Crystal; Symmetry; Functional; Remark; Volume per atom [Å^3/atom]
TiAgSn; F-43m; PBEsol; not the ground state; 20.6